Simulation summary

compound & symmetry & case & method & result \\
\hline
Rh2CoSi & I4/mmm & - & LDA & magnetic moment per atom 0.46 μB/atom \\
M'-TaLuO4 & #13 & -1.5% biaxial strain in the (010) plane & r2SCAN & lowest photon energy hν with α ≥ 10 μm⁻¹ 5.089 eV; reflectance at 589 nm 14.07 %; index of refraction at 589 nm 2.200; k at 589 nm 0.000; index of refraction at 193 nm 2.534; k at 193 nm 0.928 \\